DFT results

compound  system  method  remark  result
bare (111) face of copper  reaction HfCl4 → HfCl3* + Cl* at a full inhibitor layer of acetic acid (bound by AcOH → C2H3O2* + ½ H2; 6.7 per nm²), supercell area 1.48 nm², p_gas = 10 Pa  transition-state theory on optB88-vdW//r2SCAN+rVV10  not checked against measurements; from a constrained structure, not a true saddle; the inhibitors move aside, over an unknown barrier; the top may be a constrained point on the way into the layer; with estimated vibrations  log10 of the back-reaction rate constant in s⁻¹ at 250 °C 0.1
clean TiN (100) facet  reaction [CH3O3S]* + Ru(tmm)(CO)3 → [CH3O3S]Ru(tmm)(CO)2* + CO (Ru(tmm)(CO)3 = tricarbonyl(trimethylenemethane)ruthenium) at a full inhibitor layer of methanesulfonic acid (bound by MeSO3H → CH3SO3* + ½ H2; 5.6 per nm²), less one molecule per cell,, 1.78 nm² supercell  r2SCAN+rVV10  not checked against measurements; its electronic state is in doubt  E(adsorbed products) − E(separated reactants) 0.16 eV
bare (110) face of tungsten  full inhibitor layer of (tert-butyl)(dimethylamino)dimethylsilane (bound by SiMe2(tBu)(NMe2) → SiC8H20N* + ½ H2), 1.48 nm² supercell, coverage of 2.0 molecules/nm²  optB88-vdW//r2SCAN+rVV10  r2SCAN+rVV10 missed its lab check on layers' densities and losses; its electronic state is in doubt  total reaction energy of the layer divided by its number of molecules -1.26 eV
a-HfO2 with a surface OH coverage of 6.7 per nm²  reaction O-H* + HfCpCl3 → O-HfCl3* + CpH (HfCpCl3 = trichloro(cyclopentadienyl)hafnium) at a full inhibitor layer of (dimethylamino)trimethylsilane (bound by SiMe3(NMe2) + H* → SiC3H9* + C2H7N; 2.5 per nm²), supercell area 1.19 nm², p_gas = 10 Pa  transition-state theory on ωB97M-V//r2SCAN+rVV10  not checked against measurements; one patch of a glass that a learned potential made; with estimated vibrations  log k (base 10, k in s⁻¹) for the surface reaction from the adsorbed state at 250 °C -4.2
bare (10-10) face of ruthenium  reaction MoCl5 → MoCl4* + Cl*, 0.92 nm² supercell  RPBE//r2SCAN+rVV10  not checked against measurements; its electronic state is in doubt; r2SCAN+rVV10's magnetism here may be an artefact  E(adsorbed products) − E(separated reactants) -5.05 eV
a-SiO2 with a surface OH coverage of 4.1 per nm²  reaction C4H7O2* + H2O → nPrCOOH + OH* at a full inhibitor layer of butanoic acid (bound by nPrCOOH + OH* → C4H7O2* + H2O; 3.4 per nm²), 1.45 nm² supercell  rev-vdW-DF2//r2SCAN+rVV10  r2SCAN+rVV10 missed its lab check on layers' densities and losses; a higher saddle may lie on the way; one patch of a glass that a learned potential made; the slab has a lower form  transition-state energy relative to the adsorbed state 0.85 eV; energy of the transition state with respect to the separated reactants 0.39 eV